First-principles data

According to r2SCAN+rVV10, HF-dosed m-HfO₂(-111), initially clean, at an uptake of 0.8 HF nm⁻² (periodic surface cell, 1.31 nm² in area) (remark: a rebuilt layer, which a real surface needn't reach; from a provisional projection) has a mean ICOHP of the intact back bonds to Hf before the modification (surface O bonded to 1 H of the added atoms) of -6.98 eV and a mean ICOHP of the intact back bonds to Hf after the modification (surface O bonded to 1 H of the added atoms) of -2.77 eV.